Simulation summary

## CsCl-type OsAl, r²SCAN geometry
r2SCAN + Boltzmann transport with a constant mean free path results
remark: not checked against measurements
transverse orbital magnetoresistance Δρ/ρ (averaged over three axes, with field times mean free path at 100 T nm): 0.49 %
transverse orbital magnetoresistance Δρ/ρ (averaged over three axes, with field times mean free path at 1000 T nm): 14 %
longitudinal orbital magnetoresistance Δρ/ρ (averaged over three axes, with field times mean free path at 100 T nm): 0.11 %
longitudinal orbital magnetoresistance Δρ/ρ (averaged over three axes, with field times mean free path at 1000 T nm): 2.6 %

## CaF2 (space group Fm-3m), Si on F's site
DD-RSH-CAM results
distance from the Si atom to its nearest neighbour, F (charge +1): 1.77 Å
displacement of the Si atom from the lattice site (charge +1): 1.86 Å
distance from the Si atom to its nearest neighbour, Ca (charge -1): 2.59 Å
displacement of the Si atom from the lattice site (charge -1): 0.67 Å
distance from the Si atom to its nearest neighbour, Ca (charge -2): 2.57 Å
displacement of the Si atom from the lattice site (charge -2): 1.05 Å

## amorphous InGaZnO4 of low density (5.53 g/cm³), O atom (bonded to 1 In, 1 Ga and 1 Zn at 1.91 to 2.13 Å), defect-free, quenched sample 2
r2SCAN with semicore states results
remark: such values missed their lab check; a learned potential made the glass
quadrupole coupling C_Q of ¹⁷O: 5.35 MHz

## electron-impact fragmentation of Si(CF3)Cl3 gas into the cation Si(CF3)Cl2⁺ and the atomic anion Cl⁻
ωB97M-V//ωB97X-D3(BJ) results
remark: not checked against measurements
thermochemical threshold energy at 0 K: 9.35 eV

## Σ17 (223)[1-10] symmetric tilt grain boundary in fluorite CoSi2
r²SCAN results
remark: not checked against measurements; may include another fault beside the boundary; a lower structure may exist; the work of separation may be too high; may not be converged; may depend on the cell's size; the boundary is a wide layer
work of separation: 2.59 J/m²

## amorphous Zn2SiO4, reaction Si-O + HF → Si-F + H-O of one molecule with one Si-O bond, at one 1.6 Å bond picked for a low transition state, with the attacked Si bonded to 4 O, and the leaving O to 1 Si and 1 Zn at an angle of 109° to the bond
r2SCAN+rVV10 results
remark: a learned potential made the glass
calculated gap of the cell at Γ (before the molecule comes): 2.72 eV
calculated gap of the cell at Γ (in the product): 2.79 eV

## HOCl-induced Ge–Ge bond oxidation in a Ge(GeH3)(OH)2-GeH3 cluster modeling elemental Ge under aqueous conditions, 3 extra explicit H2O, [etchant] = 1 M, multistep oxidation pathway
PBE0-D3(BJ)/SMD//B3LYP-D4 results
remark: this method missed its lab check
Gibbs energy of the reactant complex relative to the separated reactants (25 °C): 10.3 kJ/mol
Gibbs energy of the first transition state relative to the separated reactants (Ge-O forms and 3 H transfers, 25 °C): 67.6 kJ/mol
Gibbs energy of the intermediate relative to the separated reactants (adduct, 25 °C): 24.3 kJ/mol
Gibbs energy of the second transition state relative to the separated reactants (Ge-O forms, Ge-Ge breaks and O-Cl breaks, 25 °C): 82.1 kJ/mol
Gibbs energy of the product complex relative to the separated reactants (25 °C): -292.5 kJ/mol

## 4H-SiC (space group P63mc), Os on Si's site, in its lowest form at each charge
r²SCAN results
remark: not checked against measurements
lowest principal value of the elastic dipole (positive if it expands the crystal) (charge -1, Fermi level at the valence band top): 6.6 eV
middle principal value of the elastic dipole (positive if it expands the crystal) (charge -1, Fermi level at the valence band top): 6.6 eV
highest principal value of the elastic dipole (positive if it expands the crystal) (charge -1, Fermi level at the valence band top): 15.6 eV

## 3-atom W cluster on bare WC(0001), ending in W, prior to any reaction with the substrate
GGA-PBEsol results
remark: the same calculation in r2SCAN+rVV10 missed its lab check
energy of the heaped or upright form less the flat-lying form: 3.42 eV

## gas-phase reaction InBr3 + H2S → InBr2(SH) + HBr
CCSD(T)//PBE0-D3(BJ) results
remark: not checked against measurements; the saddle lies below the separated products; the barrier from the reactants' complex may be much higher
activation enthalpy at 298 K (one step, from separated reactants): 17.7 kJ/mol

## amorphous In-Ga-Zn-O (In:Ga:Zn = 1:1:2), O atom (bonded to 1 Ga and 2 Zn; to 1 In, 1 Ga and 2 Zn without the defect; 3.31 Å from the defect) at an O vacancy (charge 0; the missing O was bonded to 1 In, 1 Ga and 2 Zn; nearest metals Zn at 1.6 Å, Zn at 1.7 Å, In at 2.1 Å, Ga at 2.9 Å and Ga at 3.7 Å)
HSE06 on r2SCAN geometries results
remark: such values missed their lab check; a learned potential made the glass; includes a lasting rearrangement of the glass
quadrupole coupling C_Q of ¹⁷O: 4.33 MHz

## CHF3 adsorbed on a free monolayer of h-BN, coverage 0.74 per nm², intact
r2SCAN+rVV10 results
remark: not checked against measurements
adsorption energy (negative if bound): -0.21 eV

## gas-phase ion-pair formation e⁻ + InMe2(NiPr2) → InMe2⁻ + NiPr2⁺ (rearranged) + e⁻
B2GP-PLYP-D3(BJ)//ωB97X-D3(BJ) results
remark: not checked against measurements
thermochemical threshold energy at 0 K: 6.55 eV

## gas-phase SiOBr fragmenting into SiBr and atomic oxygen
ωB97M-V//ωB97X-D3(BJ) results
remark: not checked against measurements
bond dissociation energy at 0 K: 5.57 eV

## In-doped wurtzite AlN with In on 33.3% of cation sites, (0001) layer biaxially strained by 0%, one Al32In16N48 quasirandom cell, no configurational averaging
r2SCAN+rVV10 results
remark: not checked against measurements
lattice constant a: 3.242 Å
lattice constant c: 5.225 Å

## gas-phase ion-pair formation e⁻ + SiH2(NMe2) → SiH(NMe2)⁺ + H⁻ + e⁻
ωB97M-V//ωB97X-D3(BJ) results
remark: not checked against measurements
thermochemical threshold energy at 0 K: 9.37 eV

## ordered Ge0.25Si0.75 (space group P-4m2), point defect Na_i, chemically ordered alloy
r2SCAN with HSE06 band edges results
remark: a lower state may be missing; this method missed its lab check
highest stable charge: 1 e
lowest stable charge: 0.00 e

## slab model of the monoclinic Hf0.5Zr0.5O2 (110) surface (P21/c, free-standing, 5 cation layers), alternating Hf and Zr planes, bare surfaces
r2SCAN+rVV10 results
remark: not checked against measurements; the k-mesh can miss a band edge
electron affinity (from the bulk band edge, face with the higher vacuum level): 1.93 eV
electron affinity (from the bulk band edge, face with the lower vacuum level): 1.84 eV

## bare Al(100) following hydrogen adsorption, 12.6 × 10¹⁴ cm⁻² H added, reaction H(g) → H(surface), surface unit cell of 1.27 nm²
r2SCAN+rVV10 results
remark: this method missed its lab check
mean reaction energy (from zero up to this coverage): -2.39 eV

## clean Ir(111), surface Ir atom (bonded to H and 9 Ir; 0.1 Å above the adsorbate-free surface's top heavy atom) beside the adsorbed product of the step H2O → OH* + H* (H2O dissociates at a bond to H), coverage = 0.98/nm2
PBEsol ΔSCF on r2SCAN+rVV10 geometries results
remark: the product may have lower forms
core-level Ir 4f7/2 binding energy (from the Fermi level, calibrated to one measured line): 60.53 eV
core-level Ir 4f7/2 binding-energy shift (relative to the substrate's own line): -0.28 eV

## H_i in a-In-Ga-Zn-O (In:Ga:Zn = 1:3:2), averaged over samples, EF at the CBM, relative to ½H2
HISS results
remark: a learned potential made the glass; not checked against measurements
formation energy at the most stable site (charge +1): -0.36 eV
formation energy at the most stable site (charge -1, counting only the hydride at -1): 0.07 eV

## lone Cu adatom on two epitaxial Ru monolayers strained to the in-plane lattice of the underlying Rh(111)
r2SCAN+rVV10 results
remark: this method missed its lab check on metal adatoms; the slab's magnetism may be an artefact; the added element's arrangement is assumed
adsorption energy from the free atom (negative if bound): -3.499 eV

## gaseous SiF2(NCO), name: difluoro(isocyanato)silicon
ωB97M-V//ωB97X-D3(BJ) results
remark: not checked against measurements
vertical ionization energy: 9.65 eV
adiabatic ionization energy: 8.13 eV
vertical electron affinity: 1.75 eV
adiabatic electron affinity: 2.70 eV
anion vertical detachment energy: 3.53 eV

## gaseous ClO3⁻, singlet, anion of: chlorine trioxide
ωB97X-D3(BJ) results
harmonic wavenumber (mode 1 of 6 in ascending order): 488 cm-1
harmonic wavenumber (mode 2 of 6 in ascending order): 488 cm-1
harmonic wavenumber (mode 3 of 6 in ascending order): 627 cm-1
harmonic wavenumber (mode 4 of 6 in ascending order): 1004 cm-1
harmonic wavenumber (mode 5 of 6 in ascending order): 1056 cm-1
harmonic wavenumber (mode 6 of 6 in ascending order): 1056 cm-1

## Si(100)-(2×1) slab fully F-capped at the dimers, one F per dimer atom, etch step (*Si)SiF3 → *SiF + SiF2(g) (SiF2 leaving; once the site has reacted with 2 F2), surface unit cell of 1.18 nm²
HSE06-D3(BJ)//r2SCAN+rVV10 results
remark: r2SCAN+rVV10 missed its lab check on desorption
reaction energy (to the separated products): 2.40 eV
desorption energy of the gaseous product: 0.37 eV

## gas-phase CF2ClCF2Cl fragmenting into CF2ClCF2 and atomic chlorine, parent molecule: 1,2-dichlorotetrafluoroethane
ωB97M-V//ωB97X-D3(BJ) results
remark: not checked against measurements
bond dissociation energy at 0 K: 3.62 eV

## P42/nmc tetragonal HfO2, Al on 6.25% of cation sites, compensating O vacancies on 1.56% of O sites, +2% biaxial strain relative to the polar phase's (001) plane, lowest-energy orientation for this phase, one Hf30Al2O63 SQS cell
LDA results
remark: not checked against measurements; the tetragonal cell is distorted, and is tetragonal only on average
mean optical permittivity: 4.99

## a-InGaO (In:Ga = 3:1), O atom (bonded to 4 In; to 3 In without the defect; 3.21 Å from the defect) at an O vacancy holding one H (charge +1; as H on metal; the missing O was bonded to 3 In and 1 Ga; nearest metals In at 2.1 Å, In at 2.4 Å, In at 2.5 Å, Ga at 3.2 Å and Ga at 3.4 Å)
LAK on r2SCAN geometries results
remark: such values missed their lab check; a learned potential made the glass; includes a lasting rearrangement of the glass
quadrupole coupling C_Q of ¹⁷O: -2.81 MHz

## amorphous In-Ga-Zn-O (In:Ga:Zn = 3:1:2), In atom (bonded to 4 O and 1 H; to 5 O without the defect; 1.94 Å from the defect) at an O vacancy holding one H (charge +1; as H on metal; the missing O was bonded to 3 In and 1 Ga; nearest metals In at 2.0 Å, In at 2.2 Å, In at 2.3 Å, Ga at 2.8 Å and Zn at 3.2 Å)
r²SCAN results
remark: not checked against measurements; a learned potential made the glass; without the cell's charged background, about 0.2 eV higher per unit of positive charge; with the core hole its sign may differ
initial-state In 1s binding-energy shift (relative to its element's mean in the defect-free film): 0.49 eV
initial-state In 1s binding-energy shift (relative to the same atom without the defect): 0.24 eV

## beta-Si3N4 (space group P63/m), C on Si's site next to a vacancy of N, charge +3, on the N site with 3 Si at 1.73 Å, atom: C with 3 N at 1.38 to 1.40 Å, part of the defect
HSE06 ΔSCF on r2SCAN geometries results
remark: such values missed their lab check
core-level C 1s binding-energy shift (relative to C on Si's site at charge 0): 1.04 eV

## a-SiO2 slab with 4.1 surface OH per nm², reaction [C8H11O2Si]* + Ru(tmm)(CO)3 → [C8H11O2Si]Ru(tmm)(CO)2* + CO (Ru(tmm)(CO)3 = tricarbonyl(trimethylenemethane)ruthenium) at a full inhibitor layer of trimethoxy(phenyl)silane (bound by SiPh(OMe)3 + H* → SiC8H11O2* + CH4O; 2.1 per nm²), less one molecule per cell,, 1.45 nm² surface unit cell
optB88-vdW//r2SCAN+rVV10 results
remark: not checked against measurements; an unconfirmed saddle; one patch of a glass that a learned potential made; the reference layer relaxed to a lower form; the slab has a lower form
transition-state energy (relative to the separated reactants): 1.41 eV
activation barrier (from the adsorbed state): 2.40 eV

## amorphous In-Ga-Zn oxide (In:Ga:Zn = 2:1:3), Zn atom (bonded to 4 O at 1.96 to 1.98 Å), defect-free, quenched sample 1
r2SCAN with semicore states results
remark: such values missed their lab check; a learned potential made the glass
quadrupole coupling C_Q of ⁶⁷Zn: 34.9 MHz